Ba2SeH2 (P-3m1), (10-11) surface, 13.9 Å film
functional: HSE06
ionization potential: 3.43 eV

Al2Cu3Au2, (001) thin film, approximately 13 Å thick, indexed in the ordered unit cell, with Si on the outermost Al sites
functional: HSE06
work function: 5.19 eV

Ni3N (P6322), Sn substituting for Ni, 1 in 18
functional: LDA
remark: doubtful: it includes the strain energy of another functional's geometry
substitution energy: 2.03 eV

Al2ScSi (P4/mmm), aluminum-site germanium, site fraction 1/16
functional: HSE06
density of states within about 0.4 eV of the Fermi level: 0.327 states/eV per atom

Co3V (R-3m), (0001) surface plane, 19.9 Å slab
functional: r2SCAN+rVV10
remark: doubtful: it includes the strain energy of another functional's geometry
surface energy: 1.97 J/m2

NiPd3Se8 (C2/m), selenium-site chlorine (site 2 of 3), site fraction 1/24
functional: HSE06+D3(BJ)
density of states within about 0.4 eV of the Fermi level: 0.312 states/eV per atom

Ti6N2O (P-31m)
functional: HSE12
density of states within about 0.4 eV of the Fermi level: 0.360 states/eV per atom

FrHO (Cmc2_1)
functional: r2SCAN
calculated widest gap near the Fermi level: 3.828 eV
calculated gap between filled and empty levels: 3.828 eV

Ti5Mo3 (Pmm2), neutral B interstitial, 32-atom cell
functional: r2SCAN
largest shift of a host atom: 0.349 Å

Al6IrSi2 (P-62m)
functional: r2SCAN+SOC
formation energy: -0.26 eV/atom

NiCO5 (P1), neutral oxygen self-interstitial, 35-atom supercell
functional: LDA+U
remark: doubtful: a missing or small moment may come from starting with too little spin, or none
net spin moment of the cell: 9.999 μB

Ga2AlN3 (Pm), neutral Ga vacancy (site 4 of 4), 48-atom cell, from the pure elements
functional: r2SCAN+D3(BJ)
remark: doubtful: it includes the strain energy of another functional's geometry
formation energy: 7.62 eV

AlNbTiN (P-6m2), (11-20) surface plane, 6.0 Å slab
functional: HSE06
density of states within about 0.2 eV of the Fermi level: 0.425 states/eV per atom

YNiZn4 (P-6m2), Ga substituting for Zn (8-fold site), 12.5% Ga
functional: PBEsol
density of states within about 0.4 eV of the Fermi level: 0.485 states/eV per atom

BeCdZn2S2Te2 (Pm)
functional: PBEsol
volume: 23.4 Å³/atom

AlZn2AgSe4 (I-42m), (100) surface plane, 14.4 Å slab
functional: r2SCAN+SOC
remark: doubtful: it includes the strain energy of another functional's geometry
surface energy: 0.65 J/m2

IrSiTe (P2_1/c), (010) surface plane, 6.3 Å slab
functional: LDA
ionization potential: 5.01 eV

La2CaBa3N4 (Pm)
functional: vdW-DF-cx
calculated band gap: 0.00 eV

platinum(II) sulfide (PtS) (P4_2/m), platinum-site calcium (site 1 of 3), site fraction 1/16
functional: PBEsol
substitution energy: -1.71 eV

La3Ba5S8 (R-3m), sulfur-site selenium (next to 4 Ba and 2 La), site fraction 1/16
functional: r2SCAN+D3(BJ)-ATM
substitution energy: 0.39 eV

GaIn2La3 (P-3m1), (10-10) surface plane, 4.7 Å slab
functional: LDA
remark: doubtful: it includes the strain energy of another functional's geometry
surface energy: 1.02 J/m2

TlBeSbCl6 (P3), two-dimensional crystal, 2L
functional: HSE06
electron effective mass: 6.38 m_e

In8CuAgNi2 (P422), nickel-site cobalt (site 2 of 2), site fraction 1/4
functional: PBEsol
substitution energy: 0.50 eV

SiWO5 (C2/c), B substituting for Si, 1 in 4
functional: HSE06
calculated widest gap near the Fermi level: 3.201 eV
calculated gap between filled and empty levels: 0.262 eV
net spin moment of the cell: 1 μB
largest spin moment on one atom: 0.399 μB